Crystal  Case  Method  Remark  log_10 k(300 °C) for barrier crossing by the adsorbed reactant (k in s⁻¹)  log_10 k(400 °C) for barrier crossing by the adsorbed reactant (k in s⁻¹)
α-cristobalite SiO2(101) at a hydroxyl coverage of 4.9 nm⁻² (one OH per silanol Si)  reaction O-In(acac)2* + H2O → O-In(OH)(acac)* + Hacac (co-reactant's ligand exchange; following O-H* + In(acac)3 → O-In(acac)2* + Hacac; the grafted In is bonded to one O and one OH of the surface), A_cell = 1.63 nm²  transition-state theory on HSE06-D3(BJ)//r2SCAN+rVV10  r2SCAN+rVV10 missed its lab check on barriers; a higher saddle may lie on the way; a lower path may exist; the products lie above the transition state  4.7  5.9